Computed values

DD-PBE0 on HSE06 geometries gives a gold–germanium defect pair (Au_Si–Ge_Si) in diamond cubic silicon (charge 0, spin 3/2, about C3v symmetry, nucleus: Si with 4 Si at 2.35 to 2.36 Å, 6.02 Å from the atom with the most spin, mean of 3 alike) (remark: the ground state is unsure; the isotropic part lacks core polarization) an isotropic ²⁹Si hyperfine coupling a of -6.68 MHz and an axial ²⁹Si hyperfine coupling b (A∥ = a + 2b) of -1.46 MHz.

HSE06 gives a nickel dopant on a silicon site (Ni_Si) in sinoite (disilicon dinitride oxide) (charge -2, spin 1, about C1 symmetry, nucleus: Si with 1 O at 1.65 Å and 3 N at 1.65 to 1.75 Å, 3.04 Å from the atom with the most spin) (remark: the isotropic part lacks core polarization) an isotropic ²⁹Si hyperfine coupling a of 2.00 MHz and an axial ²⁹Si hyperfine coupling b (A∥ = a + 2b) of 0.42 MHz.

r²SCAN on HSE06 geometries gives a cadmium dopant on a silicon site (Cd_Si) in 4H-silicon carbide (4H polytype, charge +1, spin 3/2, on the hexagonal site of Si, about C3v symmetry, nucleus: Si with 4 C at 1.86 to 1.88 Å, 1.86 Å from the atom with the most spin, mean of 3 alike, the higher in isotropic coupling's size of 2 such) (remark: the isotropic part lacks core polarization) an isotropic ²⁹Si hyperfine coupling a of 6.77 MHz and an axial ²⁹Si hyperfine coupling b (A∥ = a + 2b) of -0.34 MHz.

r²SCAN on HSE06 geometries predicts that Al on Si's site next to Al on Si's site in beta-Si3N4 (P63/m) (charge -1, spin 1/2, about Cs symmetry, nucleus: Si with 4 N at 1.72 to 1.73 Å, 1.73 Å from the atom with the most spin) (remark: the isotropic part lacks core polarization) has an isotropic ²⁹Si hyperfine coupling a of 29.5 MHz and an axial ²⁹Si hyperfine coupling b (A∥ = a + 2b) of 0.36 MHz.

r²SCAN on HSE06 geometries predicts that a lanthanum dopant on a hafnium site (La_Hf) in hafnium silicate (No. 141) (charge 0, spin 1/2, about C1 symmetry, nucleus: Si with 4 O at 1.59 to 1.65 Å, 1.65 Å from the atom with the most spin) (remark: the defect's images may have set the spin's place; the isotropic part lacks core polarization) has an isotropic ²⁹Si hyperfine coupling a of 24.1 MHz and an axial ²⁹Si hyperfine coupling b (A∥ = a + 2b) of -0.69 MHz.

r²SCAN on HSE06 geometries predicts that a rhenium dopant on a silicon site (Re_Si) in quartz (silica) (No. 154) (charge +1, spin 1, about C2 symmetry, nucleus: Si with 4 O at 1.59 to 1.66 Å, 3.24 Å from the atom with the most spin, mean of 2 alike) (remark: the isotropic part lacks core polarization) has an isotropic ²⁹Si hyperfine coupling a of -8.78 MHz and an axial ²⁹Si hyperfine coupling b (A∥ = a + 2b) of -1.05 MHz.

PBEsol on HSE06 geometries predicts that a magnesium–silicon defect pair (Mg_Hf–Si_Hf) in o-hafnia (No. 29) (charge -3, spin 1/2, about C1 symmetry, nucleus: Si with 3 O at 1.67 to 1.70 Å, part of the defect and with the most spin) (remark: the electron may be partly the host's own; the isotropic part lacks core polarization) has an isotropic ²⁹Si hyperfine coupling a of -1496 MHz and an axial ²⁹Si hyperfine coupling b (A∥ = a + 2b) of -53.9 MHz.